Calculated properties

WMoTa$_4$C$_2$N$_4$ (space group Cm) was studied in DFT (LDA) (remark: doubtful: it includes the strain energy of another functional's geometry), where its energy of mixing ΔE$_{mix}$ (reference states: Ta$_2$WCN$_2$ and Ta$_2$MoCN$_2$, both in space group Pm) equals -1.215 meV/atom.